Calculated properties

| Formula | Space group | Case | Theory | E_form [eV] |
|---|---|---|---|---|
| Cu2GeTe3 | Imm2 | neutral Cu vacancy (V_Cu), Cu-rich conditions | r2SCAN+rVV10 | 0.22 |
| Sm2Ir3Ga9 | Cmcm | neutral Ga vacancy, Ga-rich | r2SCAN meta-GGA | 2.02 |
| CsCdAuS2 | Cmme | neutral Cd vacancy, Cd-rich | r2SCANh | 3.20 |
| bonaccordite (Ni2FeO2(BO3)) | - | neutral O vacancy (V_O), O-rich conditions | r2SCAN+U | 4.48 |
| LaCrO3 | Pnma | neutral La vacancy, La-rich | r2SCAN meta-GGA | 9.79 |
| Zn2BeO3 | Cmc21 | neutral Zn vacancy, Zn-rich | r2SCAN+rVV10 | 6.25 |
| ordered In0.75Al0.25N | Cm | neutral N vacancy (V_N), N-rich conditions | r2SCAN meta-GGA | 0.62 |
| ZnInAsSe | Pca2_1 | neutral Se vacancy (V_Se), Se-rich conditions | r2SCAN meta-GGA | 3.38 |
| Li5Ni3Sn2O10 | P1 | neutral O vacancy (V_O), O-rich conditions | r2SCAN+U | 2.22 |
| Pb4GeTeS4 | R3m | neutral Pb vacancy (V_Pb), Pb-rich conditions | r2SCAN+rVV10 | 1.46 |
| melilite-type Y2Be2GeO7 | - | neutral Be vacancy (V_Be), Be-rich conditions | r2SCAN meta-GGA | 8.30 |
| TlPt2S3 | P-3m1 | neutral S vacancy (V_S), S-rich conditions | HSE06 hybrid DFT | 2.57 |
| ordered CuGaTe1.5Se0.5 | C2 | neutral Cu vacancy (V_Cu), Cu-rich conditions | r2SCAN+rVV10 | 0.11 |
| RbTlSe3 | Cmc2_1 | neutral Se vacancy (V_Se), Se-rich conditions | r2SCAN meta-GGA | 0.60 |
| CsHf4S8 | R-3m | neutral S vacancy, S-rich | r2SCAN+rVV10 | 4.47 |
| Pu5Ir3 | I4/mcm | neutral Ir vacancy (V_Ir), Ir-rich conditions | r2SCAN meta-GGA | 2.30 |
| Bi3ScS6 | R-3 | neutral Bi vacancy (V_Bi), Bi-rich conditions | r2SCAN+rVV10 | 3.34 |
| In2GeS | I-42d | neutral S vacancy (V_S), S-rich conditions | r2SCAN+rVV10 | 2.90 |
| Na2ZnS2 | Ibam | neutral Zn vacancy (V_Zn), Zn-rich conditions | r2SCAN meta-GGA | 3.27 |
| Mg3BN3 | P4/mmm | neutral N vacancy (V_N), N-rich conditions | r2SCAN meta-GGA | 2.87 |
| Hf11N12 | P-1 | neutral N vacancy (V_N), N-rich conditions | r2SCAN meta-GGA | 3.78 |
| Cu3Au-type MnPt3 | - | neutral Mn vacancy (V_Mn), Mn-rich conditions | r2SCAN meta-GGA | 2.85 |
| Ag2CuPTe4 | I-4 | neutral Cu vacancy (V_Cu), Cu-rich conditions | r2SCAN+rVV10 | 0.09 |
| YTi2O5 | Pmn2_1 | neutral Ti vacancy (V_Ti), Ti-rich conditions | r2SCAN+U | 3.42 |